Calculated properties

Formula & Symmetry & System & Theory & Remark & CBM effective mass [m₀] \\
\hline
Pb2ZrTiO6 (lead zirconium titanium oxide) & Pmm2, orthorhombic & (001) biaxial strain, ε = -0.75% & SCAN & doubtful & 1.14 \\